First-principles data

## polar Pca2₁ phase of Hf$_{0.5}$Zr$_{0.5}$O$_{2}$ with 3.12 cat.% Ga and 3.12 cat.% P, zero stress, one Hf$_{15}$Zr$_{15}$GaPO$_{64}$ SQS supercell, best unconstrained minimum-energy path found for switching 32 f.u.
r2SCAN results
remark: not checked against measurements
barrier height for polarization switching: 23.7 meV per formula unit

## polar Pca2₁ phase of HfO$_{2}$ with 3.12 cat.% La and 3.12 cat.% V, zero stress, single Hf$_{30}$LaVO$_{64}$ SQS, homogeneous polarization switching via the tetragonal phase
LDA results
remark: not checked against measurements; the tetragonal structure is distorted
barrier height for polarization switching: 51.3 meV per formula unit
E$_{reversed}$ − E$_{initial}$ (dopants fixed in place): -9.2 meV per formula unit
spontaneous polarization P$_{s}$ (half the switched charge along c): 53.3 μC/cm²

## polar o-HfO$_{2}$ with 6.25% of the cations replaced by Y and 1.56% of the O sites left vacant as compensation, (001)-oriented film at +1% biaxial strain, single Hf$_{30}$Y$_{2}$O$_{63}$ special quasirandom structure, lowest unconstrained polarization-switching path found for 32 formula units
PBEsol results
remark: not checked against measurements; the path passes a structure below both polar states
barrier height for polarization switching: 20.7 meV per formula unit

## wurtzite-type GaN with chromium substituted on 4.17% of the cation sites, zero stress, one Ga$_{46}$Cr$_{2}$N$_{48}$ SQS supercell, best unconstrained minimum-energy path found for switching 48 f.u.
LDA results
remark: not checked against measurements
barrier height for polarization switching: 113.4 meV per formula unit

## wurtzite-type Al$_{0.67}$Sc$_{0.33}$N doped with silicon on 2.08% of the cation sites and carbon on 2.08% of the anion sites, zero stress, one Al$_{31}$Sc$_{16}$SiCN$_{47}$ SQS supercell, best unconstrained minimum-energy path found for switching 48 f.u.
LDA results
remark: not checked against measurements
barrier height for polarization switching: 57.5 meV per formula unit

## polar orthorhombic (Pca21) Hf0.5Zr0.5O2 with Al on 6.25% of the cation sites and Ta on 6.25% of the cation sites, (001) film at -2% biaxial strain, one quasi-random Hf14Zr14Al2Ta2O64 cell, uniform polarization reversal with the polar and spacer layers swapping roles
r2SCAN results
remark: not checked against measurements
barrier height for polarization switching: 68.9 meV per formula unit
E$_{reversed}$ − E$_{initial}$ (dopants fixed in place): 10.1 meV per formula unit
spontaneous polarization P$_{s}$ (half the switched charge along c): 54.9 μC/cm²

## polar orthorhombic (Pca21) ZrO2 with Sn on 6.25% of the cation sites, (111) film at +2% biaxial strain, one quasi-random Zr30Sn2O64 cell, uniform polarization reversal with oxygen crossing the cation planes, through Pbcm
PBEsol results
remark: not checked against measurements
barrier height for polarization switching: 158.6 meV per formula unit
E$_{reversed}$ − E$_{initial}$ (dopants fixed in place): 5.3 meV per formula unit
spontaneous polarization P$_{s}$ (half the switched charge along c): 73.4 μC/cm²

## wurtzite AlN with Mg on 8.33% of the cation sites and Ge on 8.33% of the cation sites, stress-free, one quasi-random Al40Mg4Ge4N48 cell, uniform polarization reversal through the layered hexagonal structure
HSE06 on r2SCAN+rVV10 geometries results
remark: not checked against measurements
barrier height for polarization switching: 226.9 meV per formula unit

## Zn/Si co-substituted wurtzite AlN with cation-site fractions of 16.7% Zn and 16.7% Si, (0001) epitaxial film, biaxial strain of -2%, alloy modelled by one Al$_{32}$Zn$_{8}$Si$_{8}$N$_{48}$ SQS, spatially uniform P reversal passing through hexagonal BN-like layers
PBEsol results
remark: not checked against measurements
barrier height for polarization switching: 599.4 meV per formula unit
E$_{reversed}$ − E$_{initial}$ (dopants fixed in place): 0.4 meV per formula unit
spontaneous polarization P$_{s}$ (half the switched charge along c): 146.9 μC/cm²

## polar o-ZrO$_{2}$ with 6.25% of the cations replaced by La and 1.56% of the O sites left vacant as compensation, (001) layer under equibiaxial strain of +1%, one Zr$_{30}$La$_{2}$O$_{63}$ special quasi-random cell, domain-wall-free polarization reversal through the tetragonal phase
HSE06 on r2SCAN+rVV10 geometries results
remark: not checked against measurements; the tetragonal structure is distorted
barrier height for polarization switching: 37.6 meV per formula unit

## wurtzite-type GaN with gadolinium substituted on 33.3% of the cation sites, (0001)-oriented film at +1% biaxial strain, single Ga$_{32}$Gd$_{16}$N$_{48}$ special quasirandom structure, lowest unconstrained polarization-switching path found for 48 formula units
r2SCAN results
remark: not checked against measurements
barrier height for polarization switching: 45.8 meV per formula unit

## polar orthorhombic Hf$_{0.5}$Zr$_{0.5}$O$_{2}$ (S.G. 29, Pca21), 1.56% O site vacancies, uncompensated, (111) layer under equibiaxial strain of 0%, one Hf$_{16}$Zr$_{16}$O$_{63}$ special quasi-random cell, domain-wall-free polarization reversal through the tetragonal phase
PBEsol results
remark: not checked against measurements
barrier height for polarization switching: 58.8 meV per formula unit
E$_{reversed}$ − E$_{initial}$ (dopants fixed in place): -0.3 meV per formula unit
spontaneous polarization P$_{s}$ (half the switched charge along c): 55.3 μC/cm²